Simulation summary

| Compound | Space group | System | Theory | Result | experimental value |
|---|---|---|---|---|---|
| LiCuO | Cmcm | - | GGA-PBEsol | density 3.877 g/cm³; mean distance to the nearest neighbour 1.833 Å; lattice constant a 3.364 Å; lattice constant b 9.146 Å; lattice constant c 4.817 Å; mean distance from the Li site to its 4 nearest neighbours 2.239 Å | - |
| HfSi4C3Ge2 | I-4m2 | - | GGA-PBEsol | density 5.257 g/cm³; mean distance to the nearest neighbour 2.036 Å; lattice constant a 3.386 Å; lattice constant c 26.01 Å; mean distance from the Hf site to its 4 nearest neighbours 2.152 Å | - |
| wurtzite SiC | - | initially wurtzite | GGA-PBEsol | density 3.221 g/cm³; mean distance to the nearest neighbour 1.883 Å; lattice constant a 3.075 Å; lattice constant c 5.047 Å; shortest distance from Si to another atom 1.883 Å | density 3.2 g/cm³ (2H wurtzite, single crystal, X-ray density, X-ray diffraction), a = 3.08, c = 5.05 Å (2H (wurtzite)) |
| NaLiSe₂ | P6₃/mmc | - | GGA-PBEsol | density 3.617 g/cm³; mean distance to the nearest neighbour 2.679 Å; lattice constant a 4.461 Å; lattice constant c 10.01 Å; mean distance from the Se site to its first shell of neighbours 2.495 Å | - |